Simulation summary

Task: estimate the DFT (PBEsol) result for Al-substituted N site in an a-HfO$_{2}$ stack with TiN(001) electrodes on both sides and 5.2 more O per square nanometre (distance to the outermost electrode plane 0.7 Å, interface 1, neighbours: 1 Hf, 5 Ti, sheet density 8.6×10¹³ cm⁻²) (remark: one site in one model; the defect moves or rebonds away from this site; includes another atom's leaving its site; includes a wider rearrangement of the stack; not checked against measurements).
Answer: formation energy at the electrode's Fermi level (against fcc Al and N2 molecules) -0.05 eV